According to optPBE-vdW, Cr$_{2}$AlGaS$_{6}$ (Cm) has a maximum local spin moment of 2.895 Bohr magnetons and a ΔE$_{mix}$ vs. Cmc21 CrAlS$_{3}$ and Cmc21 CrGaS$_{3}$ of 0.122 meV atom⁻¹. At the PBEsol level, Fr$_{2}$RbH$_{3}$ (I4/mmm) ((100)-plane biaxial strain: -3%, cell clamped out of plane) shows a lowest zone-centre optic mode frequency (negative when imaginary) of 22.88 cm^-1, a direction-averaged optical dielectric constant of 3.729 and an orientationally averaged refractive index in the long-wavelength limit of 1.931. At the HSE06 level, Ta$_{2}$W$_{2}$Mo (I4mm) (+3% axial strain along [100] at fixed cross-section) shows an average DOS within approximately ±0.2 eV of the Fermi level of 0.465 states/eV per atom, an E$_{strained}$ − E$_{unstrained}$ of 19.64 meV atom⁻¹ and a uniaxial stress (tension positive) of 11.96 GPa. At the WC level, NaLiSeO$_{4}$ (F$\bar{4}$3m) shows a heat of formation of -1.2 eV per atom. According to MACE-MPA-0 (machine-learned potential), GeSiCSn (P3m1) has a V/N of 19 Å³ per atom. According to r2SCAN, lithium hydrogen selenide (LiHSe) (Ama2) has a heat of formation of -0.8 eV per atom. According to r2SCAN, In$_{3}$GaAl$_{2}$Sb$_{6}$ (Pmm2) has a longitudinal acoustic velocity (polycrystalline average) of 4.062 km s⁻¹, a polycrystalline shear wave velocity of 2.296 km s⁻¹ and a Debye temperature from elastic constants of 239.2 K. According to LDA, Zr$_{2}$CuSn (P4/mmm) has a V/N of 18 Å³ per atom. According to optPBE-vdW, InGaAlSbP$_{4}$ (Pm) (remark: doubtful: the cell and its end members may not have kept one structure) has a ΔE$_{mix}$ vs. Amm2 InGaAl$_{2}$P$_{4}$ and Amm2 InGaSb$_{2}$P$_{4}$ of 64.13 meV atom⁻¹. At the SevenNet-l3i5 (machine-learned potential) level, CaAl2Te4 (P4/nbm) (-1% biaxial strain in the (001) plane) shows a V/N of 32 Å³ per atom. At the r2SCAN level, CrReNi8 (P4/m) shows an average DOS within approximately ±0.2 eV of the Fermi level of 0.996 states/eV per atom. At the MS1 level, InGaTe$_{2}$ (R$\bar{3}$m) shows an average DOS within approximately ±0.2 eV of the Fermi level of 0.410 states/eV per atom and an average v$_{F}$ of 9.318 10⁵ m/s. At the HSE06 level, Pt$_{2}$Au$_{3}$ (R$\bar{3}$m) (+2% equibiaxial strain in (0001)) shows a computed E$_{g}$ of 0.0 eV. According to rigid-ion Morse (force field), BaSr3O4 (Pm-3m) (+1% biaxial strain in the (001) plane) has a V/N of 18 Å³ per atom. At the PET-OMat-S (machine-learned potential) level, ScGaAlN3 (P3m1) shows a lowest zone-centre optic mode frequency (negative when imaginary) of 125.0 cm^-1, a direction-averaged lattice contribution to the thermal conductivity at room temperature of 7.371 W m⁻¹ K⁻¹, a lattice thermal conductivity perpendicular to the c axis at room temperature of 7.862 W m⁻¹ K⁻¹, a lattice contribution to the c-axis thermal conductivity at room temperature of 6.391 W m⁻¹ K⁻¹ and an isotropic average of the lattice thermal conductivity tensor at room temperature in the absence of isotopic disorder of 7.394 W m⁻¹ K⁻¹. According to BEEF-vdW, In$_{3}$Sn (I4/mmm) has an average v$_{F}$ of 10.90 10⁵ m/s. At the r2SCAN level, Cd$_{4}$SnS$_{5}$ (I4/mmm) (pressure: 2 GPa) shows a V/N of 21 Å³ per atom. At the HSE06 level, Ti$_{2}$MoSi (Ama2) shows a heat of formation of -0.5 eV per atom. According to SOGGA, NaLiCoSnO$_{4}$ (P2/m) has an average DOS within approximately ±0.4 eV of the Fermi level of 0.368 states/eV per atom, a spin polarization near the Fermi level of -87.60 % and a maximum local spin moment of 2.555 Bohr magnetons. At the GFN1-xTB (tight binding) level, In$_{4}$NAs$_{3}$ (P3m1) (pressure: 1.5 GPa) shows a V/N of 24 Å³ per atom. According to HSE06, Sb$_{2}$AlNAs$_{2}$ (P3m1) has a V/N of 24 Å³ per atom. According to PET-OMat-S (machine-learned potential), TiPt$_{4}$Al$_{3}$ (P4/mmm) has a G$_{VRH}$ of 47.05 GPa, an E$_{Hill}$ of 129.9 GPa, an elastic stiffness coefficient c$_{11}$ of 272.7 GPa, an elastic stiffness coefficient c$_{12}$ of 124.6 GPa, an elastic stiffness coefficient c$_{13}$ of 128.2 GPa and an elastic stiffness coefficient c$_{33}$ of 323.8 GPa. At the r2SCAN level, Fe3GaAl2 (P4/mmm) (remark: doubtful: it relaxed to a cell whose proportions differ from the given one's by over 8%) shows a heat of formation of -0.1 eV per atom. According to MS0, LaMnAsO$_{6}$ (P312) has a heat of formation of -2.4 eV per atom.